Computed values

| Compound | Case | Functional | Remark | Shortest distance from the molecule's Mo to the surface's O [Å] | Height of the precursor's Mo above the undisturbed layer's top heavy atom [Å] | Net Bader charge of the adsorbed molecule [e] |
|---|---|---|---|---|---|---|
| amorphous MoO₃ with 4.1 OH/nm² (model of the native oxide on Mo) | MoCl5 adsorbed on a full inhibitor layer of (dimethylamino)trimethylsilane (bound by SiMe3(NMe2) + H* → SiC3H9* + C2H7N; 2.7 per nm²), less one molecule per cell,, simulation cell cross-section 1.46 nm² | r2SCAN+rVV10 | one patch of a glass that a learned potential made | 2.17 | -1.4 | -0.06 |